With r2SCAN, we obtain for SnP2O7 (space group R-3) a relative mass loss Δm/m<sub>0</sub> for the first O<sub>2</sub> release step of 19.1 %.
With r²SCAN+U, we obtain for Ac<sub>2</sub>FeAlO<sub>6</sub> (space group R32) a relative mass loss Δm/m<sub>0</sub> for the first O<sub>2</sub> release step of 3.8 %.